Task: estimate the optB88-vdW result for orthorhombic Pb<sub>2</sub>Si<sub>2</sub>GeC<sub>3</sub> [Fmm2, No. 42] (remark: doubtful: it includes the strain energy of another functional's geometry).
Answer: energy of formation 0.73 eV per atom

Task: estimate the DFT (LDA) result for a two-dimensional crystal of monoclinic SnSSe [Cm, No. 8] (1-layer-thick film) (remark: doubtful).
Answer: electron affinity 5.45 eV

Task: estimate the DFT-PBEsol result for orthorhombic ScBiO<sub>2</sub>Se [Cmcm, No. 63].
Answer: density 7.290 g/cm³, mean distance to the nearest neighbour 2.321 Å, lattice constant a 5.337 Å, lattice constant b 11.79 Å, lattice constant c 5.283 Å and mean distance from Bi to its 4 nearest neighbours 2.329 Å

Q: What does DFT-r2SCAN give for the (100) surface plane of MnP-type platinum monogermanide (5.7 Å slab) (remark: doubtful)?
A: The density of states within about 0.2 eV of the Fermi level is 0.542 states/eV per atom.

Task: estimate the PBE+D3(BJ) result for a two-dimensional crystal of rhombohedral MoSeTe [R3m, No. 160] (number of layers: 2) (remark: doubtful).
Answer: electron affinity 3.42 eV

Q: What does DFT-PBE give for Bi incorporated on the Ti sublattice (Bi<sub>Ti</sub>) (site 2 of 2) in tetragonal HfZrTi<sub>2</sub>N<sub>4</sub> [I-4m2, No. 119] (1 out of 8)?
A: The lattice constant a is 4.491 Å, the lattice constant c is 8.978 Å, the mean distance from the doped site to its 6 nearest neighbours is 2.367 Å and the change in volume per atom is 4.162 %.

Q: What does PBEsol+D3(BJ) give for the (11-20) surface plane of CuPt-ordered Ga<sub>2</sub>PAs [R3m, No. 160] (9.8 Å slab)?
A: The electron affinity is 4.23 eV.

Task: estimate the DFT-r2SCAN result for the (10-10) surface of TiN [P63/mmc] (7.6 Å film) (remark: doubtful: it includes the strain energy of another functional's geometry).
Answer: surface energy 2.31 J/m²

Q: What does DFT-PBEsol give for the (010) surface plane of anduoite (ruthenium diarsenide) (12.3 Å slab)?
A: The ionization potential is 5.06 eV.

Task: estimate the DFT-r2SCAN result for a neutral H interstitial defect (H<sub>i</sub>) in cubic aluminum fluoride (32-site supercell).
Answer: net spin moment of the cell 1 μB and largest spin moment on one atom 0.394 μB

Task: estimate the DFT-PBEsol result for the (010) surface plane of monoclinic GeSi<sub>2</sub>N<sub>4</sub> [P2<sub>1</sub>/m, No. 11] (7.4 Å slab).
Answer: ionization potential 5.87 eV

Q: What does DFT-PBE give for a neutral Al-on-Ga antisite (site 1 of 3) in Ga3Al4As7 [Cm] (42-atom cell)?
A: The mean outward shift of the defect site's first shell of neighbours is -0.007 Å and the largest shift of a host atom is 0.009 Å.